Calculated properties

substitutional antimony on the silicon site in the vicinity of the polar-face 4H-SiC/SiO2 interface, 1.3 Å into the 4H-SiC from interface 2, the C face, (000-1), of 4H-SiC against SiO2, at a site bonded to 4 C
functional: DFT-r2SCAN
remark: one site in one model; one charge is only metastable; the same calculation in HSE06 missed its lab check
+1/0 trap level above the valence band edge of 4H-SiC: 3.06 eV